compound  case  method  remark  thermodynamic threshold energy at 0 K [eV]
gas-phase ion-pair formation e⁻ + HfCp2Me2 → HfCpMe2⁺ + Cp⁻ + e⁻  -  PBE0-D3(BJ)//ωB97X-D3(BJ)  not checked against measurements  8.52
gas-phase dissociative electron attachment e⁻ + TiF(NMe2) → Ti(NMe2)⁻ + F  -  r²SCAN-D4//ωB97X-D3(BJ)  not checked against measurements  6.10
gas-phase dissociative ionization e⁻ + GeH2(vinyl) → GeH(vinyl) + H⁺ + 2 e⁻  -  r²SCAN-D4//ωB97X-D3(BJ)  not checked against measurements  16.09
the gas-phase dissociative electron attachment e⁻ + SrF → Sr + F⁻  -  B2GP-PLYP-D3(BJ)//ωB97X-D3(BJ)  not checked against measurements  2.13
the gas-phase dissociative electron attachment e⁻ + PtCl2(CO) → PtCl(CO)⁻ + Cl  -  r²SCAN-D4//ωB97X-D3(BJ)  not checked against measurements  -0.88
gas-phase dissociative electron attachment e⁻ + HfCl4(SMe2) → HfCl3(SMe2) + Cl⁻  -  B2GP-PLYP-D3(BJ)//ωB97X-D3(BJ)  not checked against measurements  1.69
the gas-phase dissociative electron attachment e⁻ + 1,3-C4H6 → CH2CHCHCH⁻ + H  parent molecule: 1,3-butadiene  B2GP-PLYP-D3(BJ)//ωB97X-D3(BJ)  not checked against measurements  3.66
dissociative electron ionisation of an isolated FeOF2 molecule giving neutral FeOF, F⁺ and 2 outgoing electrons  -  CCSD(T)//ωB97X-D3(BJ)  not checked against measurements; some of this molecule's thresholds have a large triples correction; a ground state's spin is unsure  20.88
PtBr2 + O⁻ channel of DEA to gaseous PtOBr2  -  ωB97M-V//ωB97X-D3(BJ)  not checked against measurements; a ground state's spin is unsure  0.92
the gas-phase dissociative electron attachment e⁻ + La(OH)3 → La(OH)2 + OH⁻  -  CCSD(T)//ωB97X-D3(BJ)  not checked against measurements  3.43
gas-phase dissociative ionization e⁻ + AlMe2(NH3) → AlMe(NH3)⁺ + CH3 + 2 e⁻  -  r²SCAN-D4//ωB97X-D3(BJ)  not checked against measurements  8.43
gas-phase dissociative electron attachment e⁻ + Zn(SiMe3) → Zn + SiMe3⁻  -  r²SCAN-D4//ωB97X-D3(BJ)  not checked against measurements  -0.03
gas-phase ion-pair formation e⁻ + MeCpH → C5H5⁺ (SMILES [C]1=CC=CC1) + CH3⁻ + e⁻  parent molecule: 1-methylcyclopentadiene  B2GP-PLYP-D3(BJ)//ωB97X-D3(BJ)  not checked against measurements; a ground state's spin is unsure  12.88
dissociative electron capture by gaseous CuCl(PH3) to form atomic chlorine and Cu(PH3)⁻ (a loose cluster of fragments)  -  r²SCAN-D4//ωB97X-D3(BJ)  not checked against measurements  4.34
the gas-phase dissociative electron attachment e⁻ + MoCpH(CO)3 → MoCp(CO)3 + H⁻  -  r²SCAN-D4//ωB97X-D3(BJ)  not checked against measurements  2.11
dissociative electron capture by gaseous IrH2F2 to give IrHF2⁻ and atomic hydrogen  -  ωB97M-V//ωB97X-D3(BJ)  not checked against measurements  0.10
the gas-phase dissociative electron attachment e⁻ + Rh(dmae)2 → Rh(dmae) + dmae⁻  dmae: 2-dimethylaminoethoxo  PBE0-D3(BJ)//ωB97X-D3(BJ)  not checked against measurements; a ground state's spin is unsure  3.10
the gas-phase ion-pair formation e⁻ + SiHI → SiH⁺ + I⁻ + e⁻  -  CCSD(T)//ωB97X-D3(BJ)  not checked against measurements  7.92
the gas-phase ion-pair formation e⁻ + TaOF → TaF⁺ + O⁻ + e⁻  -  PBE0-D3(BJ)//ωB97X-D3(BJ)  not checked against measurements  13.91
the gas-phase dissociative electron attachment e⁻ + AsH2(NHtBu) → AsH(NHtBu) + H⁻  -  ωB97M-V//ωB97X-D3(BJ)  not checked against measurements  2.07
gas-phase dissociative electron attachment e⁻ + PH2(tBu) → PH2 + tBu⁻  -  r²SCAN-D4//ωB97X-D3(BJ)  not checked against measurements  2.64
gas-phase dissociative electron attachment e⁻ + GaMe2Br → GaMe2 + Br⁻  -  CCSD(T)//ωB97X-D3(BJ)  not checked against measurements  0.88
gas-phase dissociative electron attachment e⁻ + Sb(OMe)3 → Sb(OMe)2 + OCH3⁻  -  PBE0-D3(BJ)//ωB97X-D3(BJ)  not checked against measurements  1.67
gas-phase ion-pair formation e⁻ + GeH3(SiMe3) → GeH2(SiMe3)⁺ + H⁻ + e⁻  -  B2GP-PLYP-D3(BJ)//ωB97X-D3(BJ)  not checked against measurements  9.72